Computed values

O_i point defect near the interface of a-ZrO2 on a-Al2O3 (a-Al2O3, 2.7 Å from interface 1, neighbours 1 Al + 1 O at q = +2, 2 Al + 1 Zr at q = -2) was studied in HSE06 (remark: one site in one model; a metastable level; this method missed its lab check), where its vertical defect level above the valence band edge of amorphous ZrO2, charge state +1 to 0 equals 3.01 eV, its E_relax after vertical transition (+1 → 0) equals 1.87 eV, its vertical defect level above the valence band edge of amorphous ZrO2, charge state 0 to +1 equals -0.06 eV, its E_relax after vertical transition (0 → +1) equals 1.20 eV and its ΔQ (+1/0) equals 3.3 amu^½ Å.